Calculated properties

With HSE06+D3(BJ), we obtain for interstitial H near the interface of amorphous Al2O3 on SnO(001) (0.2 Å into the SnO from interface 1, bonded to 1 O at charge +1, bonded to 1 Sn at charge -1) (remark: one site in one model; one charge is only metastable; this method missed its lab check) an ε(+1/0) − E_VBM, SnO of 1.75 eV, a depth of the (+1/0) level below the SnO conduction band minimum of -1.50 eV, a thermodynamic transition level ε(+1/0) relative to the valence band maximum of amorphous Al2O3 of 4.74 eV, a (+1/0) charge transition level below the CBM of amorphous Al2O3 of 0.70 eV, an ε(+1/-1) − E_VBM, SnO of 0.66 eV and a depth of the (+1/-1) level below the SnO conduction band minimum of -0.41 eV.